Simulation summary

| Compound | Symmetry | System | Functional | Remark | Result |
|---|---|---|---|---|---|
| gaseous Te(NCO)2⁺ | - | doublet, cation of: bis(isocyanato)tellurium | ωB97X-D3(BJ) | - | shortest center-to-ligand Te-N distance 1.914 Å; max. central atom-ligand distance d(Te-N) 1.927 Å; N-Te-N bond angle 97 deg |
| a-SiO₂ (4.1 OH/nm²) | - | reaction C4H10O3P* + H2 → BuPO3H2 + H* at a full inhibitor layer of butylphosphonic acid (bound by BuPO3H2 + OH* → PC4H10O3* + H2O; 3.4 per nm²), A = 1.45 nm², P = 10 Pa | transition-state theory on rev-vdW-DF2//r²SCAN+rVV10 | r2SCAN+rVV10 missed its lab check on layers' densities and losses; one patch of a glass that a learned potential made; the loss may only thin the layer; the slab has a lower form | log10 of the net rate per site in s⁻¹ at 150 °C, ignoring competing reactions -15.8; log10 of the net rate per site in s⁻¹ at 250 °C, ignoring competing reactions -12.6; log10 of the net rate per site in s⁻¹ at 350 °C, ignoring competing reactions -10.4; log10 of the net rate per site in s⁻¹ at 450 °C, ignoring competing reactions -8.9 |
| isolated neutral Mo–Pt atom pair | - | lowest-energy spin-unrestricted solution found | scalar-relativistic r²SCAN | - | expectation value of S² at a separation of 0.8 Å 6.04; expectation value of S² at a separation of 0.9 Å 6.03; expectation value of S² at a separation of 1 Å 6.03; expectation value of S² at a separation of 1.1 Å 6.02; expectation value of S² at a separation of 1.2 Å 6.01; expectation value of S² at a separation of 1.3 Å 6.01 |
| transition state 2 for aqueous-phase rupture of the Si–Ge bond by H₂O in a Si(GeH₃)₂F-GeH₃ cluster representing SiGe | - | 3 further explicit waters, in pure water, associative path; at this point: Si-Ge breaks | B3LYP-D4/C-PCM | - | interatomic distance r(Si-Ge) for the bond to the departing group 3.554 Å; imaginary frequency (absolute value) 42 cm-1 |
| bare TiN(100) | - | (2,4-dimethylpentadienyl)(ethylcyclopentadienyl)ruthenium adsorbed on a full inhibitor layer of trimethoxy(propyl)silane (bound by Si(nPr)(OMe)3 → SiC5H13O2* + CH3O*; 1.7 per nm²), 1.78 nm² cell | r²SCAN+rVV10 | not checked against measurements; its electronic state is in doubt | molecular ΔE_ads (negative for binding) -0.65 eV |
| SrTiO₃ (perovskite, 8 f.u. cell, 4 Ca in place of Sr) | - | (110)-oriented film epitaxially constrained to the SrRuO₃ lattice, one special quasirandom structure, space group P1 | r²SCAN+rVV10 | not checked against measurements; functionals give different space groups; for one orientation of the dopants | O contribution to the valence band maximum 0.98; CBM Ti fraction 0.94 |
| Y-O bond breaking by H₂O₂(aq), without O-O scission, in Y₂O₃ modeled as an YF₂(H₂O)-OY(OH)₂(H₂O) cluster | - | plus 3 explicit H2O, etchant conc. 1 M, route beginning with attachment of the incoming group to the metal | ωB97M-V/SMD//B3LYP-D4 | this method missed its lab check; the metal has fewer neighbors than in many solids, so may react far more easily than its film; the metal may hold too few waters; ωB97M-V's barriers on metals are below measured ones; forms with a further bridge, which can be much lower, were left out | Gibbs free energy of activation ΔG‡ at 25 °C for the greatest climb from the reactants or any previously reached minimum 43.2 kJ/mol; log10 of the Eyring rate constant per bond (s⁻¹) at 25 °C and 1 M etchant 5.2 |
| NbAs | I41md | free-standing 0.69 nm thick (100) film, 4 atomic layers, 300 K, current along [010] | RPBE on rescaled r²SCAN geometries | not checked against measurements; a slightly lower magnetic state may exist | width-normalized ballistic conductance 4.22 G₀/nm; conductance per unit cross-section in the ballistic limit 0.468 ×10¹⁵ S/m²; conductance per unit cross section relative to bulk in the ballistic limit 8.75; (σ/τ)/(σ/τ)_bulk at equal constant τ 4.11 |
| gas-phase reaction IrH(PF3)4 → IrH(PF3)3 + PF3 | - | - | a collision-limit estimate on ωB97M-V//PBE0-D3(BJ) | not checked against measurements | log10 of the upper-bound first-order rate constant (s⁻¹) in the high-pressure limit at 200 °C 1.8; log10 of the upper-bound first-order rate constant (s⁻¹) in the high-pressure limit at 300 °C 5.1; log10 of the upper-bound first-order rate constant (s⁻¹) in the high-pressure limit at 400 °C 7.4 |
| the gas-phase reaction NiI2 + H2 → NiHI + HI | - | - | r²SCAN-D4//PBE0-D3(BJ) | not checked against measurements | enthalpy change of the reaction at 298 K 170.7 kJ/mol |
| the gas-phase addition MoOF4 + N2H4 → Mo(NH2NH)(OH)F4 | - | - | r²SCAN-D4//ωB97X-D3(BJ) | not checked against measurements | ΔH of reaction at 298 K -21.9 kJ/mol |
| gaseous Hf(SiMe3)(OMe)3⁻ | - | doublet, anion of: trimethoxo(trimethylsilyl)hafnium | ωB97X-D3(BJ) | the ion is at best metastable | lowest Hirshfeld spin population on any one OMe ligand 0.03; maximum Hirshfeld α − β electron population of a single OMe ligand 0.07 |
| elemental silicon | - | substitutional iron dopant, q = -1, S = 5/2, approximately Td symmetry | PBEsol on HSE06 geometries | not a gapped ground state in this method | total iron spin population 3.39 electrons; total silicon spin population 1.61 electrons |
| perovskite CaTiO3 | - | (111) film at +2% biaxial strain, space group Pc | r²SCAN+rVV10 | not checked against measurements | strain energy relative to the unstrained cell 39.0 meV per formula unit; mean biaxial stress (negative if compressive) 5.6 GPa |
| amorphous InGaZnO4 | - | H atom (of a hydroxyl; nearest O at 1.009 and 1.59 Å; its O has Ga at 1.95 Å (which has 5 O), Zn at 2.03 Å (5 O), In at 2.26 Å (5 O)) at an O vacancy holding two H (charge +2; as one H on metal and a hydroxyl; the missing O was bonded to 2 In, 1 Ga and 1 Zn; nearest metals Ga at 2.0 Å, In at 2.2 Å, Zn at 2.5 Å, In at 2.5 Å and Zn at 3.2 Å) | HSE06 on r²SCAN geometries | such values missed their lab check, which had only other elements; a learned potential made the glass | ²H quadrupole coupling constant C_Q 0.171 MHz; EFG asymmetry parameter η 0.02 |
| monoclinic hafnium(IV) oxide | - | tungsten at the hafnium position, total magnetic moment 1 μB for q = +1 and 2 μB for q = 0 | DD-r²SCAN | the host also self-traps holes; such values missed their lab check | PL FWHM (0 K, hole capture, initial charge 0) 0.54 eV |
| gaseous Ni(CO)2(CNMe) | - | name: dicarbonyl(methyl isocyanide)nickel | binary-encounter-Bethe (BEB) theory on Hartree-Fock orbitals with an ωB97M-V threshold | not checked against measurements; its ionization threshold is unsure; Hartree-Fock's electronic state may differ from DFT's | total electron-impact ionization cross section at 8 eV 0.0778 Å²; total electron-impact ionization cross section at 10 eV 0.285 Å²; total electron-impact ionization cross section at 12 eV 0.616 Å²; total electron-impact ionization cross section at 15 eV 1.30 Å²; total electron-impact ionization cross section at 20 eV 3.37 Å²; total electron-impact ionization cross section at 30 eV 7.68 Å² |
| O/Cu(111) with 18.2 O atoms nm⁻² adsorbed on the originally clean surface | - | removal of one surface atom as CuO(g), in-plane supercell area: 0.66 nm2 | rev-vdW-DF2//r²SCAN+rVV10 | not checked against measurements; a rebuilt layer, which a real surface needn't reach; an upper bound; its electronic state is in doubt; r2SCAN+rVV10's magnetism here may be an artefact | E_removal (easiest site found, any ligands from the surface) 5.29 eV |
| aqueous half-reaction [CeF2(H2O)6]²⁺ + e⁻ ⇌ [CeF2(H2O)6]⁺ | - | - | ωB97M-V/C-PCM//B3LYP-D4 with no outer waters and a literature proton hydration energy | the same calculation in ωB97M-V/SMD missed its lab check | E°_red (vs. SHE) 1.98 V |
| V_O–2F complex near the interface of a-Al₂O₃ on a-InGaZnO₄ | - | 0.2 Å deep in a-InGaZnO₄, measured from interface 1 | HSE06 | one site in one model; a lower structure may be missing; includes a wider rearrangement of the stack; not checked against measurements | Eb (positive = bound) vs. 2 isolated interstitial F atoms 6.3 Å into a-InGaZnO₄, EF at the CBM of a-InGaZnO₄ 1.63 eV |
| amorphous In-Ga-Zn oxide (In:Ga:Zn = 1:1:2) | - | Ga atom (bonded to 4 O; 2.95 Å from the defect) at an O vacancy holding two H (charge 0; as two H on metals; the missing O was bonded to 1 In, 1 Ga and 2 Zn; nearest metals In at 1.9 Å, Zn at 2.4 Å, Zn at 2.4 Å, Ga at 2.7 Å and Zn at 3.4 Å) | r²SCAN | not checked against measurements; a learned potential made the glass; includes a lasting rearrangement of the glass; with the core hole its sign may differ | initial-state Ga 1s core-level binding energy shift relative to the Ga average in the defect-free film -0.34 eV; initial-state chemical shift of the Ga 1s XPS binding energy from the same atom's defect-free value -0.03 eV |
| gas-phase dissociative ionization e⁻ + Mo(MeCp)(CO)(NO) → Mo(MeCp)(NO) + CO⁺ + 2 e⁻ | - | - | r²SCAN-D4//ωB97X-D3(BJ) | not checked against measurements; the double hybrid and the other functionals disagree; a ground state's spin is unsure | thermodynamic energy threshold E_thr at 0 K 16.20 eV |
| structurally amorphous Ti₈₀Si₂₀ | - | melt-and-quench method | GGA-PBEsol | a learned potential made the glass | N(EF) 1.2 states/(eV atom) |
| the gas-phase dissociative ionization e⁻ + Ti(NH2)3(NMe2) → Ti(NH2)2(NMe2) + NH2⁺ + 2 e⁻ | - | - | PBE0-D3(BJ)//ωB97X-D3(BJ) | not checked against measurements | thermodynamic energy threshold E_thr at 0 K 14.66 eV |
| tetragonal Zr₃Te | No. 82 | cell and coordinates from the r²SCAN meta-GGA | r²SCAN+SOC | - | specific Sharvin conductance, (001) plane 0.148 ×10¹⁵ S/m²; specific Sharvin conductance, (100) plane 0.179 ×10¹⁵ S/m²; specific Sharvin conductance, (110) plane 0.184 ×10¹⁵ S/m²; specific Sharvin conductance, (101) plane 0.160 ×10¹⁵ S/m²; specific Sharvin conductance, (111) plane 0.167 ×10¹⁵ S/m² |
| the gas-phase dissociative electron attachment e⁻ + ZrOBr → ZrBr + O⁻ | - | - | B2GP-PLYP-D3(BJ)//ωB97X-D3(BJ) | not checked against measurements; a ground state's spin is unsure | thermodynamic energy threshold E_thr at 0 K 6.68 eV |
| gas-phase reaction Se(NEt2)2 → Se(NEt2) + NEt2 | - | - | ωB97M(2)//PBE0-D3(BJ) | not checked against measurements | bond dissociation enthalpy at 298 K 179.9 kJ/mol |
| cubic elemental tantalum | No. 229 | crystal surface cut parallel to the (5 5 2̄) plane, off-cut from (110), not reconstructed | GGA-PBEsol | not checked against measurements | work function Φ 4.32 eV |
| gaseous AlMe(SH)⁻ | - | singlet, anion of: methyl(sulfanyl)aluminium | ωB97X-D3(BJ) | - | ZPE 1.188 eV; lowest normal-mode frequency (harmonic) 71 cm-1; highest vibrational frequency in the harmonic approximation 3080 cm-1 |
| the aqueous cleavage of the Si-Si bond of Si(OH)3-SiH3 (a cluster model of silicon) by water (helped by HF) | - | 3 further explicit waters, etchant at 1 mol/L, associative path | ωB97M-V/SMD//B3LYP-D4 | this method missed its lab check; in ωB97M-V/SMD it lies below a neighboring minimum, so is no barrier from that side | relative Gibbs energy of TS1 (Si-O formation, 25 °C, separated reactants taken as zero) 65.8 kJ/mol |
| HfO₂ in the tetragonal P42/nmc phase with 6.25% titanium substitution on the cation sublattice | - | +1% biaxial strain relative to the polar phase's (111) plane, lowest-energy orientation for this phase, one Hf₃₀Ti₂O₆₄ SQS cell | LDA | not checked against measurements; the tetragonal cell is distorted, and is tetragonal only on average | average ion-clamped dielectric constant ε∞ 5.28 |
| bare Mo(110) | - | (tert-butylimido)tris(dimethylamido)tantalum adsorbed, 1.12 nm² cell | r²SCAN+rVV10 | - | μ_cell(after adsorption) − μ_cell(before adsorption), positive for the positive end outward 0.96 e Å; Φ(with adsorbate) − Φ(without adsorbate) -1.60 eV; ZPE correction to E_ads -0.02 eV; entropy change on adsorption (harmonic approximation, 250 °C, 1 bar) -298 J/(mol K) |